Calculated properties

With DFT-r2SCAN, we obtain for Ti in place of an interfacial Al atom in the Al₃Sc(111)/Ru(0001) coincidence cell (one solute atom per 0.87 nm², matched at 3:13 surface cells, rotated by 16.1°, Ru strained by 2.7% and 2.7%) (remark: not checked against measurements; an idealized interface, with no sites tried inside the Ru) a segregation energy at the most stable site, relative to a substitutional site in bulk Al₃Sc (negative = favorable segregation) of -0.42 eV.
With DFT-PBEsol, we obtain for Ta substituting for Sc at the Σ3 (112)[1-10] symmetric tilt grain boundary in L12 Al3Sc (one solute atom per 1.64 nm²) (remark: not checked against measurements) a segregation energy at the most stable site, relative to a substitutional site in bulk Al₃Sc (negative = favorable segregation) of -0.66 eV.